Computed values

When rhombohedral GaAlAsSb in R3m is calculated with DFT (PBEsol), the lowest optical phonon at the zone centre (negative if imaginary) is 48.06 cm⁻¹.
We ran DFT (PBE) on tetragonal InAl₄ in I4/mmm and found that its lowest optical phonon at the zone centre (negative if imaginary) is 28.73 cm⁻¹.
We ran DFT (PBE) on CsRbO2 in Imm2 and found that its lowest optical phonon at the zone centre (negative if imaginary) is 76.80 cm⁻¹.
We ran PET-MAD-S 1.6 (machine-learned potential) on MoRuN2 in Pnnm and found that its lowest optical phonon at the zone centre (negative if imaginary) is -157.2 cm⁻¹.